Computed values

| Crystal | Space group | Case | Theory | Result |
|---|---|---|---|---|
| Ba3GeO4 | Pmn21 | hole carriers | r2SCAN + spin-orbit coupling | thermoelectric power (TEP) at 300 K with doping of 1e+18 per cubic centimetre 570 uV/K; thermoelectric power (TEP) at 300 K with doping of 1e+19 per cubic centimetre 373 uV/K; thermoelectric power (TEP) at 300 K with doping of 1e+20 per cubic centimetre 189 uV/K; thermoelectric power (TEP) at 300 K with doping of 1e+21 per cubic centimetre 75 uV/K |
| Cu6TaNbSe8 | F-43m | - | DFT (r2SCAN) | closest Ta–Se contact distance 2.44 angstrom; closest Cu–Se contact distance 2.45 angstrom; closest Nb–Se contact distance 2.45 angstrom |